Simulation summary

Compound	Symmetry	System	Theory	Remark	Substitution energy [eV]
rhombohedral ScCuO2	-	point defect La_Sc, 1 in 13	LDA	doubtful: it includes the strain energy of another functional's geometry	1.4
hexagonal Cu3Sn2Bi	P63/mmc, No. 194	point defect Ge_Sn, 1 in 12	PET-MAD-S 1.6 (machine-learned potential)	-	0.4
rhombohedral CdHg3Te4	R3m, No. 160	point defect In_Hg (site 2 of 3), 1 in 12	r²SCAN	doubtful	-0.2
tetradymite-type Sb2SeTe2	R-3m	As substituting for Se, 1 in 13	rVV10	-	1.1
gamma-InSe	R3m, No. 160	point defect Cu_Se (site 1 of 2), 1 in 14	rVV10	-	2.8
chalcopyrite CdGeAs2	-	point defect Bi_Ge, 1 in 10	HSE06	-	1.4
triclinic V3S5	P-1, No. 2	point defect Hf_V (site 2 of 4), 1 in 12	PET-OMat-S (machine-learned potential)	-	-1.6
Rb2PdO2	Immm	F substituting for O, 1 in 14	r²SCAN	-	-0.8
alpha-CuInSe2	-	point defect Au_Cu, 1 in 8	HSE06	doubtful: it includes the strain energy of another functional's geometry	0.9
monoclinic La2CoGe2	C2/m, No. 12	point defect Y_La (11-fold site), 1 in 12	AM05	doubtful: it includes the strain energy of another functional's geometry	0.0
rhombohedral As4Se3	R-3m, No. 166	point defect Si_As (3-fold site), 1 in 28	HSE06+D3(BJ)	doubtful: it includes the strain energy of another functional's geometry	0.5
orthorhombic TiSi4C5	Imm2, No. 44	point defect B_C (next to 4 Si), 1 in 25	r2SCAN+SOC	doubtful: it includes the strain energy of another functional's geometry	2.4
C15 TiCo2	Fd-3m	Cu substituting for Ti, 1 in 8	HSE06	doubtful: it includes the strain energy of another functional's geometry	1.2
rhombohedral In4GaN5	R3m, No. 160	point defect Sb_N (site 5 of 5), 1 in 15	r²SCAN	-	3.8
cubic Ag3AsO4	P-43n, No. 218	point defect W_As, 1 in 4	HSE06	-	-2.1
LiAgCl2	I-42d	Se substituting for Cl, 1 in 16	SCAN+rVV10	doubtful: it includes the strain energy of another functional's geometry	2.1